NaAu (sodium auride) (#221) by DFT-r2SCAN => formation enthalpy -0.27 eV/atom
O-form phosphoric anhydride by DFT-HSE06 => formation enthalpy -2.04 eV/atom [experimental value: formation enthalpy -3096 kJ/mol for P4O10 (orthorhombic, 298 K)]
KTh2V3O12 (I41/a) by DFT-r2SCAN => formation enthalpy -3.11 eV/atom
Li2H (#164) by optB86b-vdW => formation enthalpy -0.27 eV/atom
Fr2SiF6 (Fm-3m) by DFT-HSE06 => formation enthalpy -3.26 eV/atom
Zr2Os5IrB (#107) by DFT-r2SCAN => formation enthalpy -0.37 eV/atom
TiMoH4 (#123) by DFT-r2SCAN => formation enthalpy -0.26 eV/atom
RbTaO2(OH)2 (#40) by DFT-r2SCAN => formation enthalpy -2.17 eV/atom
Ag2Te (disilver telluride) (#63), spin-restricted by DFT-HSE06 => formation enthalpy -0.14 eV/atom [experimental value: Ag2Te (P21/c): formation enthalpy -37.24 kJ/mol]
Pt2HfO6 (P-31m) by DFT-r2SCAN => formation enthalpy -1.61 eV/atom
Zr3PdN (#140) by r2SCAN+rVV10 => formation enthalpy -1.11 eV/atom
CsNbO3 (cesium metaniobate) (#57) by DFT-r2SCAN => formation enthalpy -2.62 eV/atom